First-principles data

With r2SCAN, we obtain for Mo interstitial in a-SrTiO3 (for q = +1, averaged over cells with only the lowest-energy site of each counted) (remark: a learned potential made the glass) a q_Bader(Mo) of 1.35 e and a total spin moment M_tot of 1 μ_B.
With r2SCAN+rVV10, we obtain for one S atom on free-standing monolayer 1H-MoS2 with O in place of one S of the upper face (from-above landing site) a height above the sheet's mid-plane of 3.42 Å, a q_Bader(S) of -0.11 e, a magnetic moment of S inside the projector-augmented-wave sphere of 0.00 μ_B, a shortest distance from the guest S to the sheet's S of 1.92 Å, a greatest distance by which a membrane atom is displaced of 0.05 Å and a net spin magnetic moment μ_s of 0.00 μ_B.
With r2SCAN+rVV10, we obtain for Sr adatom on a free-standing 1T-HfSe2 monolayer containing a single top-layer Se vacancy (adsorption from the upper side, 47 sheet atoms per supercell) (remark: the spin state depends on the k-mesh) an absolute HOMO level on the vacuum scale, atom side of -4.12 eV and a lowest unoccupied level relative to vacuum on the atom side of -4.03 eV.
Calculations on a Hf_Ga center in zinc-blende gallium phosphide (charge 0, spin 1/2, about D2 symmetry, nucleus: P with 4 Ga at 2.35 to 2.36 Å, 5.97 Å from the atom with the most spin, mean of 4 alike) with r2SCAN on HSE06 geometries (remark: the isotropic part lacks core polarization) yield an A_iso(³¹P) of 4.03 MHz and a ³¹P anisotropic hyperfine coupling constant b (A∥ = a + 2b) of 0.49 MHz.
Calculations on Ho-substituted polar orthorhombic Hf0.5Zr0.5O2 with Ho on 12.5% of cation sites and 3.12% of the O sites vacant to compensate it (stress-free, single Hf14Zr14Ho4O62 special quasirandom structure, lowest-barrier path found without constraints for polarization reversal in 32 formula units) with r2SCAN (remark: not checked against measurements) yield a barrier height for polarization switching of 68.5 meV per formula unit.
With r2SCAN+rVV10, we obtain for polar orthorhombic (Pca21) ZrO2 with Sn on 6.25% of the cation sites ((111) film at 0% biaxial strain, one quasi-random Zr30Sn2O64 cell, uniform polarization reversal with the polar and spacer layers swapping roles) an average displacement of the anions with respect to the cations of 0.559 Å and an effective charge of an anion over its travel of -1.95 e.
With r2SCAN, we obtain for C on Si's site next to a vacancy of Si in zinc-blende SiGe (space group F-43m) (an ordered alloy, charge +1, Cs symmetry, atom: the defect's C, with 4 Ge as neighbours) (remark: the cell may be too small; may depend on the cell's size and k-points) an on-site force constant along the stiffest axis (all other atoms fixed) of 12.3 eV/Å², an on-site IFC (intermediate axis, other atoms fixed) of 11.5 eV/Å² and an on-site IFC (softest axis, other atoms fixed) of 9.71 eV/Å².
With r2SCAN on HSE06 geometries, we obtain for the Zr_La–N_O center in A-type lanthana (charge +1, spin 1/2, on the O site with 6 La at a mean 2.73 Å, about C1 symmetry, nucleus: La with 6 O at 2.36 to 2.81 Å and 1 N at 2.64 Å, 2.64 Å from the atom with the most spin) (remark: this charge is never the stable one; the isotropic part lacks core polarization) an isotropic part of the ¹³⁹La hyperfine tensor of 158 MHz and an anisotropic ¹³⁹La hyperfine coupling constant b (A∥ = a + 2b) of 42.8 MHz.
Calculations on CH3F(ads) → CH3(ads) + F(ads) on the Co(0001) surface with harmonic transition-state theory on r2SCAN+rVV10//rev-vdW-DF2 (remark: the same calculation in rev-vdW-DF2 missed its lab check on barriers; the barrier may be too low, as DFT didn't follow the whole path) yield a log10 k_fwd (s⁻¹) at 200 °C of 4.6, a log10 k_fwd (s⁻¹) at 300 °C of 6.1, a log10 k_fwd (s⁻¹) at 400 °C of 7.2, a log10 of the site-normalized backward rate constant in s⁻¹ at unit coverages, 300 °C of -7.2 and a log10 of the reaction probability per gas-surface collision at 300 °C of -5.6.
Calculations on an O atom (bonded to 2 In and 1 Ga; to 3 In without the defect; 2.44 Å from the defect) at interstitial H (charge -1; as H on metal; nearest metals In at 1.8 Å, In at 1.9 Å, Zn at 3.0 Å, In at 3.2 Å and Ga at 3.2 Å) in amorphous phase of In-Ga-Zn-O with 3:2:1 cation stoichiometry with LAK on r2SCAN geometries (remark: such values missed their lab check; a learned potential made the glass; usually not the lowest form at this charge; includes a lasting rearrangement of the glass) yield a NQCC C_Q for ¹⁷O of 5.25 MHz.
Calculations on interstitial O in amorphous In-Ga-Zn-O with an In:Ga:Zn atomic ratio of 2:1:2 (site hosting a peroxide anion at net defect charge 0, cation–O distances 1.88 Å (Ga) and 2.24 Å (In) for one atom, 2.19 and 2.24 Å (both In) for the other) with HSE06 (remark: a learned potential made the glass; not checked against measurements, and a related check on crystals missed; a single hole may be bound too weakly; one site in one model; includes a lasting rearrangement of the glass; a lower form of another sort isn't counted) yield a (−/0) thermodynamic transition level below the conduction band edge of 0.32 eV, a (2−/−) thermodynamic transition level below the conduction band edge of 1.31 eV, an acceptor ionization energy (−/0) of 1.94 eV and a (2−/−) thermodynamic transition level above the valence band edge of 0.96 eV.
With PBEsol at r2SCAN's lattice, we obtain for the F_i–Be_Si center in 4H-silicon carbide (4H polytype, charge -1, C1 symmetry, local vibrational mode: the highest of 5, mainly a stretch of C-F) (remark: may lie within the host's longitudinal optical band) a ν_harm of 974 cm^-1.
Calculations on an ordered monolayer of the phosphonic acid C18H39O3P (R-PO(OH)2 → RPO3H* + ½ H2, R = octadecyl) on bare CoSi2(111), ending in a Si-Co-Si trilayer (4.1 molecules/nm², 2 per cell) with r2SCAN+rVV10 on rev-vdW-DF2 geometries (remark: this kind of calculation missed its lab check; such changes were mostly too negative; a proton has passed between the heads, so the equation gives their average form; includes a rearrangement of the surface) yield a work function shift relative to the uncoated surface of -3.31 eV.
Calculations on S trapped at a vacancy of Ta in ditantalum nitride (Ta2N) (space group #162) (S coordinated by 5 Ta and 1 N, host N displaced from the lattice sites) with r2SCAN (remark: not checked against measurements; the lowest interstitial has a host atom off its site, which may take a high barrier to reach; in the undisturbed crystal it would dissolve less, bind to vacancies more strongly and perhaps move faster) yield an interstitial S–vacancy binding energy without zero-point correction (positive = attractive) of 2.93 eV and a vacancy trapping energy of interstitial sulfur with zero-point correction (positive when trapping is favorable) of 2.94 eV.
With LAK on r2SCAN geometries, we obtain for an O atom (bonded to 2 Ga and 1 Zn; 3.31 Å from the defect) at an O vacancy (charge +2; the missing O was bonded to 2 In and 1 Ga; nearest metals In at 1.7 Å, Ga at 2.1 Å, In at 2.5 Å, Ga at 2.8 Å and Zn at 3.0 Å) in amorphous phase of In-Ga-Zn-O with 2:3:1 cation stoichiometry (remark: such values missed their lab check; a learned potential made the glass; includes a lasting rearrangement of the glass) a NQCC C_Q for ¹⁷O of 5.21 MHz.
With HSE06, we obtain for a Ru_Zr center in monoclinic zirconium dioxide (space group #14) (charge +1, spin 3/2, about C1 symmetry, nucleus: O with 1 Ru at 2.04 Å and 3 Zr at 2.19 to 2.34 Å, 2.04 Å from the atom with the most spin) a ¹⁷O A-tensor eigenvalue of smallest magnitude of 1.68 MHz, a ¹⁷O principal hyperfine coupling constant (middle by magnitude) of -5.14 MHz, a largest-magnitude principal value of the ¹⁷O hyperfine tensor of -8.90 MHz and a core contribution to the ¹⁷O Fermi contact term of 3.15 MHz.
With LAK on r2SCAN geometries, we obtain for an O atom (bonded to 4 Zn at 1.95 to 2.01 Å) in amorphous Ga-Zn oxide (Ga:Zn = 1:2) (defect-free, quenched sample 5) (remark: such values missed their lab check; a learned potential made the glass) a NQCC C_Q for ¹⁷O of 1.71 MHz.
Calculations on wurtzite Zn0.67Mg0.33O with uncompensated vacancies on 4.17% of the O sites (stress-free, one quasi-random Zn32Mg16O46 cell, uniform polarization reversal through the layered hexagonal structure) with r2SCAN+rVV10 yield a V_TS per cation of 21.94 Å^3, a c/a (TS) of 1.272 and a calculated energy gap (at the transition state) of 1.7 eV.
Calculations on one Xe atom in amorphous SiBCN with 8% H (modelled as Si28B24N54C8H10) (at one cell's bottleneck, in a ring of 5 Si, 2 B, 2 C and 5 N atoms, centred 1.78 Å from the nearest atom of the undisturbed glass, closest contact Xe to B 2.46 Å) with PBE0-D3(BJ) on r2SCAN+rVV10 geometries (remark: not checked against measurements; the glass is a bond-switching model) yield an activation energy for permeation, from the gas phase to the top of the easiest path through the glass of 2.70 eV and an E_a for diffusion (highest transition state on the easiest route through the glass vs. the most stable site) of 3.28 eV.
Calculations on the reaction N2H4* → NH2NH* + H* on Ir(111) precovered with 1.9 (EtCp) per nm² (1.61 nm² cell) with r2SCAN+rVV10//rev-vdW-DF2 (remark: the same calculation in rev-vdW-DF2 missed its lab check on clean surfaces' barriers; the clean surface's cell may differ in width) yield a transition-state energy relative to that on the clean surface, both referenced to the gas phase of 0.51 eV.
Calculations on a Co atom (in C11H10Co2O5; bonded to 4 C, and to 2 Pt of the surface) of the adsorbed product of the step CCTBA → CO* + C11H10Co2O5* (CCTBA dissociates at its Co-C bond) on adsorbate-free Pt(111) (adsorbed at an areal density of 0.94/nm²) with r2SCAN on r2SCAN+rVV10 geometries (remark: the program warned about the relaxation's electronic state; the product may have lower forms) yield a Bader atomic charge q(Co) in the electronic ground state of 0.59 e, a final-state partial charge on Co from Bader analysis, including the charge of the core hole of 0.41 e and an extra electrons in the adsorbate's Bader volumes with the core hole relative to the ground state (overestimate of charge transfer) of 1.03.
Calculations on F-43m BAs with [Cd_B] = 2.3×10²¹ cm⁻³ (6.25% of B sites) (neutral dopants in a periodic supercell, undoped r2SCAN lattice parameters, without SOC) with r2SCAN (remark: the same calculation in HSE06 missed its lab check) yield a rigid-band optical mass of the undoped host at the same hole density of 0.379 m_0 and an unscreened free-carrier plasma energy from rigid emptying of the undoped host's valence bands to the same hole concentration of 2.88 eV.
Calculations on the short-circuited W(110)/Pca2_1-ZrO2(001)/W(110) heterostructure (8 cation planes, bcc W electrodes strained to the film, abrupt interfaces, single domain, P relative to cubic fluorite, top interface with 1/2 O removed and 1/2 N added per outermost cation, P pointing toward the top interface) with RPBE on r2SCAN+rVV10 geometries (remark: the same calculation in HSE06 missed its lab check) yield a Φ_n (P pointing away from the interface) of 1.34 eV, a Schottky barrier for electrons Φ_Bn (P toward the contact) of 1.18 eV, a hole SBH at the interface on the tail side of the polarization vector of 2.62 eV and an E_F − E_V at the interface that the polarisation points towards of 2.78 eV.
With r2SCAN with a full core hole, we obtain for an O atom (of a hydroxyl; neighbours Zn at 1.97 Å (which has 4 O), Zn at 2.09 Å (4 O), Zn at 2.22 Å (5 O); H at 0.993 Å; 0.99 Å from the defect) at interstitial H (charge +1; as a hydroxyl; nearest metals Zn at 2.3 Å, Zn at 2.4 Å, Zn at 2.5 Å, Zn at 2.5 Å and Zn at 2.8 Å) in amorphous In-Zn oxide (In:Zn = 1:5) (1 eV broadening, energy scale calibrated to ZnO's measured peak) (remark: not checked against measurements; a learned potential made the glass) an oxygen K-edge photoabsorption cross section at peak 1 of 2 of 0.92 Mb and an O K-edge absorption cross section at the 2nd of 2 peaks of 1.37 Mb.
Calculations on an O atom (bonded to 2 In and 2 Ga; 3.76 Å from the defect) at interstitial H (charge -1; as a hydroxyl; nearest metals Ga at 2.4 Å, In at 2.7 Å, In at 2.8 Å, Ga at 3.0 Å and Ga at 3.1 Å) in amorphous InGaO_x (In/Ga = 1/1) with r2SCAN (remark: such values missed their lab check; a learned potential made the glass; it may ionize in a larger cell; metals trap two of the electrons, and in HSE06 such forms are almost never as stable as charge +1) yield a NQCC C_Q for ¹⁷O of 2.48 MHz and an electric field gradient asymmetry parameter of 0.79.
With ωB97M-V/SMD//B3LYP-D4 with 12 explicit outer waters, we obtain for the monocation [Ga(C5H7O2)2(H2O)2]⁺ in water solution (octahedral, singlet, ligand bound by 4 carbonyl O; ligand, in any protonation state: acetylacetonate) a summed IAO partial charge of the outer waters of 0.14 e.
Calculations on Al substituting for Ni at the coincidence interface of Si-terminated NiSi2(111) with N-terminated TiN(111) (one solute atom per 0.88 nm², matched at 7:12 surface cells, rotated by 10.9°, TiN strained by -2.8% and -2.8%) with r2SCAN (remark: not checked against measurements; an idealized interface, with no sites tried inside the TiN) yield a ΔE_seg for the lowest-energy segregation site, bulk NiSi2 substitutional reference (negative = attractive) of -1.82 eV.
Calculations on the recoil ejection of S from the surface of reconstructed clean monoclinic HfO2(001) after replacing O with S at a density of 11.4 per nm² (PKA: S with 6 S–Hf bonds to the surface, depth from topmost atom: 1.84 Å, E_PKA = 10.09 eV, direction: outward normal, cell: 1.06 nm², temperature: 0 K, one trajectory) with r2SCAN molecular dynamics yield a magnetisation integrated within the S's atomic spheres at t = 72.79 fs of 0.62 μ_B, a magnetisation integrated within the S's atomic spheres at t = 96.79 fs of 0.85 μ_B, a magnetisation integrated within the S's atomic spheres at t = 129.79 fs of 0.98 μ_B and a magnetisation integrated within the S's atomic spheres at t = 171.79 fs of 1.06 μ_B.
With r2SCAN, we obtain for P substituting for Si at the tetragonal WSi2(110)/Ta-terminated WC-type TaN(0001) coincidence interface (solute coverage 1 atom per 0.71 nm², 4:9 coincidence cell, 0.2° rotation, TaN strained 3.1% and 2.3%) (remark: this method missed its lab check; an idealized interface, with no sites tried inside the TaN; the host has moments that may be an artifact; the conductor would break within itself first) a Δ(2γ_int) per solute atom in the Rice-Wang model, solute on the TaN fracture surface (negative = embrittling) of -1.45 eV and a ΔW_sep/A, solute on the TaN fracture surface of -0.33 J/m2.
With LAK on r2SCAN geometries, we obtain for an O atom (bonded to 1 In and 2 Ga; 2.67 Å from the defect) (the higher in coupling of 2 such) at interstitial H (charge +1; as a hydroxyl; nearest metals Ga at 2.4 Å, Ga at 2.5 Å, In at 2.5 Å, Ga at 2.7 Å and Ga at 3.3 Å) in amorphous InGaO_x (In/Ga = 1/5) (remark: such values missed their lab check; a learned potential made the glass) a NQCC C_Q for ¹⁷O of 6.21 MHz.
With r2SCAN, we obtain for Mg at the Ru(0001)/TiN(111) coincidence interface with N-terminated TiN (solute coverage 1 atom per 1.01 nm², 16:13 coincidence cell, 13.9° rotation, TiN strained 0.3% and 0.3%) (remark: not checked against measurements; an idealized interface, with no sites tried inside the TiN) a surface segregation energy, substitutional solute in bulk Ru to the TiN fracture surface, negative if bound of -3.32 eV.
With PBEsol, we obtain for interstitial F at the coincidence interface of tetragonal MoSi2(110) with O-terminated α-quartz SiO2(0001) (one solute atom per 1.59 nm², matched at 9:7 surface cells, rotated by 19°, SiO2 strained by 4.4% and 4%) (remark: the same calculation in r2SCAN missed its lab check; an idealized interface, with no sites tried inside the SiO2; the partner has distorted; on the faces it's nearly two separate defects; the conductor would break within itself first; the fracture surfaces are metastable; the bare oxygen-rich face may have a lower form) a Δ(2γ_int) per solute atom in the Rice-Wang model, solute on the MoSi2 fracture surface (negative = embrittling) of -0.22 eV.